formula & symmetry & functional & result \\
\hline
CoMn₂V & P4/mmm, #123 & r2SCAN & average net Bader charge per V atom 0.59 e; average net Bader charge per Mn atom -0.04 e; average net Bader charge per Co atom -0.52 e \\
MnBiO₄ & P2/c, #13 & r²SCAN+U & average net Bader charge per Bi atom 2.33 e; average net Bader charge per Mn atom 2.02 e; average net Bader charge per O atom -1.09 e \\
ZrMg₁₄Y & P6̄m2, #187 & r2SCAN & average net Bader charge per Zr atom -5.83 e \\
BaLaIn & P4/nmm & r2SCAN & average net Bader charge per Ba atom 0.76 e; average net Bader charge per La atom 0.83 e; average net Bader charge per In atom -1.59 e \\
CuPt₄Ni₅ & C2/m, #12 & r2SCAN & average net Bader charge per Ni atom 0.34 e; average net Bader charge per Pt atom -0.50 e; average net Bader charge per Cu atom 0.32 e \\
CaGeF₄ & Amm2, #38 & r2SCAN & average net Bader charge per Ca atom 1.71 e; average net Bader charge per Ge atom 1.55 e; average net Bader charge per F atom -0.82 e \\
W₃NbS₈ & Pmm2, #25 & r²SCAN+rVV10 & average net Bader charge per Nb atom 1.70 e; average net Bader charge per W atom 1.46 e; average net Bader charge per S atom -0.76 e \\
ZnAg₃Ba₄ & Pmm2, #25 & r2SCAN & average net Bader charge per Ba atom 1.07 e; average net Bader charge per Ag atom -1.12 e; average net Bader charge per Zn atom -0.92 e \\
Cu₃Cs₃As₂ & R3̄m, #166 & r²SCAN+rVV10 & average net Bader charge per Cs atom 0.71 e; average net Bader charge per Cu atom -0.04 e; average net Bader charge per As atom -1.00 e \\
tribarium silicate & I4/mcm, #140 & r2SCAN & average net Bader charge per Ba atom 1.56 e; average net Bader charge per Si atom 3.28 e; average net Bader charge per O atom -1.59 e \\
PdRhYSi₂ & I4̄m2, #119 & r2SCAN & average net Bader charge per Y atom 1.77 e; average net Bader charge per Rh atom -0.97 e; average net Bader charge per Pd atom -0.86 e; average net Bader charge per Si atom 0.03 e \\
VCuSrTe₃ & P2₁/m, #11 & r²SCAN+rVV10 & average net Bader charge per Sr atom 1.46 e; average net Bader charge per Cu atom 0.17 e; average net Bader charge per V atom 1.18 e; average net Bader charge per Te atom -0.94 e \\
Rb₃IO₄ & Imm2, #44 & r2SCAN & average net Bader charge per Rb atom 0.85 e; average net Bader charge per I atom 2.48 e; average net Bader charge per O atom -1.26 e \\
LiTlTiTe3 & P21/m & r²SCAN+rVV10 & average net Bader charge per Li atom 0.86 e; average net Bader charge per Tl atom 0.50 e; average net Bader charge per Ti atom 1.53 e; average net Bader charge per Te atom -0.96 e \\
ZrPd15Bi4 & P4/mmm & r2SCAN & average net Bader charge per Zr atom 1.83 e; average net Bader charge per Pd atom -0.29 e; average net Bader charge per Bi atom 0.63 e \\
VSnSbO₆ & P3̄1c, #163 & r²SCAN+U & average net Bader charge per Sn atom 2.63 e; average net Bader charge per V atom 1.98 e; average net Bader charge per Sb atom 3.08 e; average net Bader charge per O atom -1.28 e \\